Relaxed structures from a DFT study of Sb on P's site at the In core of the 30° Shockley partial in InP (F-43m)

They can include metastable forms and reference structures, such as a clean host or a free molecule. Learned potentials proposed many of the starting structures, and made any amorphous part.

The defect in the dipole's cell (In288P287Sb), relaxed in r2SCAN:
576
Lattice="22.3452 -20.4671 0.9988 21.172 20.4671 -0.9253 0 0 16.707" pbc="T T T"
P 13.016 9.771 -0.392
In 27.545 7.223 -0.256
P 27.512 9.779 -0.256
In 15.44 10.627 -0.27
In 29.908 10.642 -0.34
P 17.895 6.387 -0.228
P 25.14 6.376 -0.197
In 20.314 7.228 -0.193
P 20.285 9.783 -0.206
In 22.698 10.629 -0.202
P 15.473 13.189 -0.242
P 22.702 13.186 -0.159
In 17.898 14.039 -0.165
In 25.107 14.037 -0.196
In 25.214 3.821 -0.138
P 17.995 16.595 -0.053
P 25.136 16.592 -0.11
In 15.859 0.439 0.031
In 22.933 0.414 0.019
In 20.411 17.471 -0.043
P 13.522 -0.482 0.138
In 27.96 -2.976 0.245
In 13.548 -3.037 0.293
P 30.529 -7.228 0.39
P 32.977 -3.738 0.403
In 11.177 -6.57 0.486
In 32.948 -6.321 0.485
P 11.227 -4.054 0.495
P 8.737 -7.284 0.622
In 6.351 -3.005 0.742
In 35.422 -2.915 0.863
P 6.398 -0.442 0.876
In 4.065 0.472 0.998
P 42.978 -0.438 1.109
In 40.584 0.427 1.179
P 4.411 3.006 1.248
P 35.627 -0.383 1.281
In 6.862 3.836 1.306
P 6.924 6.392 1.421
In 35.926 3.891 1.527
P 9.979 -0.64 1.633
P 35.968 6.442 1.562
In 9.363 7.207 1.617
P 11.894 2.919 1.718
P 33.521 3.13 1.69
In 31.145 7.287 1.704
P 31.13 9.833 1.732
In 11.799 10.672 1.665
In 14.306 3.82 1.844
P 14.25 6.375 1.767
P 28.756 6.401 1.831
P 16.659 9.783 1.828
In 26.311 10.63 1.839
In 28.815 3.844 1.895
P 21.523 6.377 1.901
In 16.672 7.226 1.852
In 23.934 7.225 1.891
P 23.904 9.781 1.883
In 19.078 10.631 1.884
P 19.098 13.188 1.926
P 26.307 13.185 1.877
In 21.512 14.044 1.94
P 31.26 -0.448 1.974
P 19.181 2.975 1.95
P 26.42 2.976 1.956
In 21.593 3.822 1.964
P 21.581 16.601 2.04
In 23.988 17.471 2.007
P 24.164 -0.439 2.106
In 12.247 0.408 2.143
In 19.341 0.426 2.129
In 26.562 0.422 2.069
P 16.943 -0.431 2.181
P 19.537 -17.48 2.304
In 21.942 -16.617 2.255
P 22.009 -14.059 2.338
In 24.424 -13.208 2.342
In 21.991 -6.393 2.338
P 21.914 -3.838 2.262
In 17.097 -2.984 2.296
In 24.323 -2.99 2.271
In 33.507 0.663 2.331
In 17.2 -13.192 2.401
P 17.201 -10.638 2.428
P 24.446 -10.649 2.372
In 19.609 -9.795 2.377
In 26.867 -9.804 2.416
P 19.58 -7.239 2.358
P 26.855 -7.245 2.383
In 14.751 -6.407 2.448
P 14.705 -3.85 2.407
P 29.224 -3.834 2.352
In 31.646 -2.947 2.411
In 29.277 -6.391 2.458
In 9.966 -3.104 2.478
P 31.73 -10.684 2.56
In 12.374 -9.821 2.568
P 12.356 -7.271 2.611
P 34.167 -7.22 2.6
In 7.535 -6.436 2.719
In 36.601 -6.397 2.83
P 7.564 -3.885 2.778
In 7.831 0.431 2.805
P 36.665 -3.837 2.929
In 39.113 -3.006 3.026
P 2.984 -0.437 3.107
P 39.375 -0.457 3.243
In 0.596 0.438 3.17
In 36.982 0.375 3.356
P 8.139 2.931 3.378
P 37.1 2.96 3.576
In 10.595 3.726 3.744
P 10.587 6.31 3.727
In 34.772 7.269 3.668
In 32.376 3.987 3.806
P 32.342 6.516 3.797
In 13.004 7.212 3.833
P 13.01 9.785 3.772
In 29.925 10.658 3.833
In 27.549 7.249 3.918
P 27.521 9.802 3.92
In 15.434 10.638 3.903
P 15.459 13.201 3.932
P 15.529 2.963 3.968
P 30.029 2.975 3.961
In 17.954 3.815 4.025
In 25.209 3.828 4.035
P 17.89 6.372 3.951
P 25.147 6.384 3.978
In 20.309 7.221 3.986
P 20.291 9.778 3.971
In 22.704 10.632 3.976
P 22.721 13.191 4.016
In 17.884 14.042 4.014
In 25.129 14.052 3.981
In 30.114 0.394 4.096
P 22.808 2.973 4.061
P 17.951 16.6 4.119
P 25.203 16.614 4.063
In 20.371 17.466 4.131
P 20.573 -0.438 4.204
P 27.723 -0.447 4.19
In 15.66 0.42 4.234
In 22.964 0.422 4.183
P 23.137 -17.471 4.341
In 25.556 -16.609 4.344
In 20.705 -2.99 4.342
In 18.319 -16.628 4.4
P 25.632 -14.052 4.435
In 20.797 -13.209 4.431
P 23.205 -7.243 4.434
In 18.374 -6.398 4.449
P 18.307 -3.844 4.378
P 25.552 -3.844 4.373
In 27.972 -2.991 4.412
P 13.221 -0.439 4.368
P 18.39 -14.065 4.476
In 28.056 -13.206 4.501
P 20.812 -10.649 4.463
P 28.093 -10.644 4.516
In 15.999 -9.801 4.528
In 23.227 -9.8 4.456
P 15.972 -7.25 4.52
In 25.624 -6.4 4.459
P 32.998 -3.731 4.532
In 13.475 -2.989 4.475
P 13.6 -10.655 4.625
In 30.521 -9.793 4.628
P 30.534 -7.22 4.564
In 11.114 -6.361 4.673
In 32.956 -6.314 4.659
P 11.058 -3.769 4.69
P 8.733 -7.256 4.798
In 6.444 -2.998 4.909
In 35.462 -2.969 5.031
P 6.747 -0.439 4.998
In 4.303 0.43 5.139
In 33.591 0.654 5.129
P 42.887 -0.441 5.296
In 40.496 0.428 5.378
P 4.451 2.985 5.414
P 35.838 -0.47 5.488
In 6.888 3.819 5.463
P 6.936 6.381 5.584
In 35.951 3.894 5.68
P 35.976 6.443 5.743
In 9.368 7.207 5.785
In 11.799 10.674 5.837
P 11.842 2.883 5.923
P 33.563 3.105 5.863
P 14.236 6.35 5.939
In 31.138 7.297 5.903
P 31.126 9.841 5.915
In 14.276 3.788 6.029
In 28.803 3.847 6.02
P 28.751 6.403 5.997
In 16.66 7.215 6.025
P 16.654 9.776 5.996
In 26.309 10.624 6.019
P 19.188 2.974 6.126
P 26.41 2.976 6.125
In 21.599 3.822 6.143
P 21.526 6.376 6.079
In 23.937 7.223 6.068
P 23.903 9.778 6.062
In 19.075 10.625 6.055
P 19.101 13.183 6.091
P 26.3 13.178 6.062
In 21.515 14.043 6.107
P 31.459 -0.375 6.169
P 21.591 16.602 6.19
In 23.996 17.48 6.157
P 16.966 -0.44 6.28
P 24.135 -0.444 6.294
In 19.359 0.424 6.266
In 26.523 0.421 6.26
In 21.924 -16.614 6.433
P 21.908 -3.841 6.443
In 24.315 -2.994 6.439
P 19.516 -17.48 6.479
P 22.001 -14.056 6.515
In 24.415 -13.198 6.52
P 24.447 -10.641 6.548
P 19.577 -7.239 6.542
In 21.988 -6.396 6.519
P 14.706 -3.86 6.535
P 29.25 -3.811 6.519
In 17.097 -2.992 6.455
In 31.676 -2.903 6.533
In 17.206 -13.19 6.577
P 17.201 -10.637 6.613
In 19.609 -9.795 6.557
In 26.869 -9.796 6.595
P 26.864 -7.235 6.558
In 14.756 -6.414 6.606
In 29.288 -6.373 6.63
In 12.104 0.4 6.563
P 31.732 -10.685 6.733
In 12.373 -9.825 6.704
P 12.358 -7.277 6.7
P 34.164 -7.219 6.777
In 7.529 -6.452 6.908
In 9.93 -3.104 6.919
In 36.598 -6.401 7.021
P 7.532 -3.905 7.001
P 36.65 -3.843 7.14
In 39.09 -2.992 7.212
P 3.014 -0.425 7.19
In 7.686 0.447 7.232
In 0.618 0.438 7.279
P 39.313 -0.44 7.468
In 36.919 0.453 7.609
P 8.093 2.965 7.58
P 9.934 -0.631 7.744
P 37.1 3.008 7.764
In 34.759 7.283 7.842
In 10.563 3.741 7.94
P 10.578 6.318 7.904
P 13.018 9.768 7.932
In 32.365 3.901 7.957
P 32.352 6.456 7.963
In 13.003 7.201 8.003
In 29.908 10.641 8.015
P 15.556 2.972 8.14
P 29.987 3.028 8.117
P 17.895 6.387 8.126
In 27.546 7.222 8.099
P 20.285 9.783 8.149
P 27.512 9.778 8.099
In 15.44 10.629 8.077
P 15.473 13.191 8.106
In 30.15 0.488 8.177
P 22.808 2.968 8.242
In 17.967 3.836 8.196
In 25.215 3.82 8.216
P 25.14 6.375 8.158
In 20.313 7.228 8.162
In 22.698 10.629 8.153
P 22.701 13.186 8.194
In 17.898 14.04 8.181
In 25.106 14.038 8.159
P 25.136 16.592 8.242
P 27.768 -0.43 8.328
P 17.999 16.596 8.262
In 20.413 17.471 8.293
P 20.53 -0.434 8.391
In 15.859 0.439 8.386
In 22.934 0.414 8.373
P 23.143 -17.473 8.503
In 25.564 -16.613 8.501
P 25.542 -3.842 8.537
In 20.695 -2.986 8.521
P 13.522 -0.483 8.493
In 18.33 -16.619 8.585
P 25.634 -14.056 8.6
In 20.799 -13.206 8.611
P 20.816 -10.648 8.64
In 23.229 -9.8 8.635
P 23.21 -7.243 8.61
In 18.361 -6.392 8.628
In 25.628 -6.398 8.633
P 18.289 -3.835 8.558
In 13.548 -3.038 8.648
In 27.95 -2.978 8.556
P 18.392 -14.059 8.655
In 28.062 -13.221 8.667
P 28.093 -10.656 8.69
In 15.984 -9.796 8.706
P 15.953 -7.239 8.701
P 30.529 -7.229 8.738
P 32.978 -3.737 8.662
P 13.573 -10.628 8.801
In 30.52 -9.804 8.804
In 11.177 -6.571 8.841
In 32.947 -6.319 8.836
P 11.227 -4.055 8.851
P 8.737 -7.284 8.977
In 6.351 -3.006 9.095
In 35.419 -2.92 9.219
P 6.398 -0.443 9.228
In 4.065 0.469 9.35
P 42.974 -0.438 9.455
In 40.579 0.427 9.523
P 35.624 -0.39 9.645
P 4.41 3.003 9.601
In 6.861 3.831 9.659
P 6.922 6.386 9.774
In 35.924 3.892 9.871
P 35.968 6.442 9.913
P 9.978 -0.64 9.987
P 33.522 3.122 10.048
In 9.361 7.2 9.968
In 11.809 10.638 9.999
P 11.893 2.919 10.07
P 14.247 6.377 10.115
In 31.146 7.284 10.059
P 31.13 9.831 10.087
In 14.304 3.822 10.196
In 28.822 3.831 10.242
P 28.759 6.391 10.182
In 16.67 7.227 10.204
In 23.935 7.224 10.247
P 16.655 9.785 10.178
P 23.903 9.78 10.238
In 19.075 10.634 10.236
In 26.31 10.628 10.194
P 26.306 13.184 10.232
P 31.229 -0.385 10.298
P 19.181 2.975 10.305
P 26.423 2.972 10.308
In 21.594 3.822 10.32
P 21.523 6.377 10.257
P 19.095 13.192 10.277
In 21.509 14.046 10.292
In 26.57 0.418 10.416
P 21.576 16.604 10.386
In 23.985 17.47 10.358
P 16.944 -0.43 10.537
P 24.17 -0.441 10.458
In 12.246 0.408 10.496
In 19.343 0.426 10.485
In 21.94 -16.618 10.605
P 21.92 -3.838 10.614
In 24.332 -2.992 10.62
In 31.535 -2.884 10.562
P 19.535 -17.48 10.653
P 22.006 -14.06 10.69
In 24.421 -13.211 10.695
P 24.442 -10.653 10.724
In 19.609 -9.795 10.73
P 19.581 -7.239 10.711
P 26.851 -7.25 10.735
In 21.992 -6.393 10.691
P 29.167 -3.843 10.672
In 17.099 -2.983 10.651
In 33.506 0.652 10.691
In 17.2 -13.193 10.753
P 17.201 -10.639 10.781
In 26.862 -9.809 10.768
In 14.751 -6.407 10.802
In 29.276 -6.402 10.804
P 14.706 -3.85 10.762
In 9.965 -3.105 10.833
P 31.729 -10.694 10.913
In 12.374 -9.822 10.923
P 34.184 -7.264 10.927
P 12.356 -7.271 10.965
In 7.534 -6.437 11.073
P 7.562 -3.885 11.133
In 36.606 -6.399 11.185
In 7.829 0.429 11.158
P 36.721 -3.838 11.26
In 39.155 -3.009 11.353
P 2.982 -0.438 11.458
In 0.593 0.435 11.519
P 39.386 -0.457 11.594
In 37.003 0.4 11.698
P 8.137 2.928 11.732
P 37.107 2.978 11.922
In 34.773 7.267 12.021
In 10.594 3.723 12.098
P 10.586 6.305 12.081
P 13.008 9.776 12.126
In 32.381 3.983 12.164
P 32.344 6.512 12.151
In 13.004 7.205 12.187
In 29.925 10.657 12.186
P 15.526 2.967 12.321
P 30.031 2.976 12.318
P 17.887 6.374 12.304
P 25.149 6.381 12.331
In 20.307 7.223 12.339
In 27.553 7.241 12.27
P 20.287 9.781 12.324
P 27.523 9.796 12.273
In 15.432 10.633 12.257
In 22.7 10.634 12.329
P 15.463 13.197 12.285
In 25.126 14.052 12.334
P 22.812 2.971 12.414
In 17.952 3.817 12.378
In 25.215 3.824 12.388
P 22.717 13.194 12.369
In 17.887 14.046 12.368
P 25.196 16.614 12.418
P 27.723 -0.446 12.546
In 22.972 0.419 12.538
In 30.112 0.397 12.467
P 17.959 16.603 12.472
In 20.377 17.465 12.485
P 20.578 -0.438 12.557
In 15.659 0.423 12.588
P 23.132 -17.475 12.693
In 25.551 -16.616 12.697
P 18.314 -3.843 12.732
P 25.556 -3.846 12.727
In 20.714 -2.99 12.697
P 13.22 -0.438 12.722
In 18.327 -16.621 12.751
P 18.392 -14.06 12.829
P 25.623 -14.061 12.788
In 20.799 -13.206 12.785
P 20.813 -10.647 12.817
In 23.226 -9.8 12.81
P 23.206 -7.243 12.787
In 18.376 -6.397 12.802
In 25.625 -6.402 12.813
Sb 33.014 -3.695 12.843
In 13.475 -2.989 12.829
In 27.974 -2.986 12.767
In 28.047 -13.222 12.854
P 28.075 -10.664 12.869
In 16.001 -9.801 12.881
P 30.505 -7.264 12.918
P 15.974 -7.25 12.873
P 13.601 -10.657 12.978
In 30.501 -9.829 12.981
In 32.956 -6.479 13.015
In 11.114 -6.361 13.027
P 11.058 -3.769 13.044
P 8.732 -7.257 13.152
In 6.438 -2.999 13.263
In 35.66 -2.911 13.41
P 6.744 -0.44 13.352
In 4.299 0.428 13.493
In 33.594 0.629 13.494
P 42.893 -0.442 13.649
In 40.504 0.431 13.73
P 35.887 -0.412 13.849
P 4.448 2.982 13.768
In 6.886 3.815 13.818
P 6.933 6.376 13.938
In 35.953 3.891 14.034
P 35.978 6.442 14.097
In 9.365 7.199 14.14
P 33.568 3.091 14.217
In 11.805 10.64 14.209
P 11.841 2.884 14.278
P 14.232 6.354 14.299
In 31.138 7.297 14.256
P 31.127 9.841 14.267
In 14.274 3.791 14.385
In 28.808 3.84 14.383
P 21.526 6.376 14.431
P 28.753 6.399 14.353
In 16.658 7.215 14.38
In 23.937 7.222 14.419
P 16.651 9.776 14.352
P 23.902 9.778 14.413
In 19.072 10.627 14.41
In 26.309 10.623 14.37
P 19.098 13.186 14.449
P 26.299 13.177 14.414
P 19.189 2.975 14.478
P 26.414 2.973 14.482
In 21.6 3.822 14.494
In 21.512 14.045 14.463
In 23.991 17.48 14.515
P 16.966 -0.439 14.632
P 31.445 -0.342 14.563
In 19.36 0.425 14.618
In 26.531 0.419 14.623
P 21.584 16.603 14.553
P 24.142 -0.445 14.651
P 19.516 -17.476 14.832
In 21.926 -16.614 14.786
P 21.917 -3.84 14.799
In 17.099 -2.991 14.806
In 24.328 -2.995 14.8
P 22.001 -14.056 14.868
In 17.207 -13.19 14.931
In 24.414 -13.199 14.874
P 24.444 -10.642 14.902
In 19.61 -9.793 14.911
In 26.866 -9.797 14.949
P 19.579 -7.238 14.896
P 26.863 -7.236 14.913
In 21.99 -6.395 14.873
P 14.707 -3.86 14.888
P 29.213 -3.814 14.899
In 12.103 0.401 14.917
P 17.202 -10.636 14.967
In 14.757 -6.414 14.959
In 29.29 -6.379 14.989
In 31.6 -2.853 15.047
P 31.729 -10.696 15.089
In 12.374 -9.827 15.058
P 12.359 -7.278 15.053
P 34.176 -7.262 15.157
In 7.527 -6.452 15.261
In 9.928 -3.103 15.272
In 36.604 -6.411 15.373
P 7.53 -3.905 15.354
P 36.706 -3.853 15.532
P 3.013 -0.426 15.547
In 39.132 -2.993 15.589
In 0.618 0.438 15.636
In 7.684 0.447 15.586
P 39.334 -0.438 15.827
P 8.093 2.965 15.935
In 36.952 0.478 15.978
P 9.934 -0.63 16.097
P 37.109 3.028 16.125
In 34.761 7.281 16.196
In 10.563 3.742 16.296
In 32.367 3.903 16.305
P 10.577 6.319 16.262
P 32.353 6.458 16.315
In 13.002 7.203 16.369
P 15.555 2.972 16.494
P 29.989 3.033 16.491
In 17.967 3.836 16.548
In 30.154 0.492 16.583
P 22.808 2.968 16.594
P 20.529 -0.433 16.743
P 27.772 -0.428 16.698
P 23.142 -17.473 16.858
In 18.34 -16.611 16.942
In 25.564 -16.613 16.855
P 18.29 -3.835 16.91
P 25.549 -3.839 16.909
In 20.695 -2.985 16.873
P 18.397 -14.053 17.01
P 25.634 -14.056 16.954
In 20.803 -13.203 16.966
In 28.062 -13.22 17.02
P 28.093 -10.655 17.043
P 20.818 -10.645 16.995
In 23.231 -9.797 16.99
P 23.212 -7.241 16.965
In 18.361 -6.392 16.981
In 25.629 -6.395 16.989
In 15.984 -9.796 17.06
P 15.954 -7.239 17.054
P 13.574 -10.629 17.155
In 30.52 -9.803 17.156
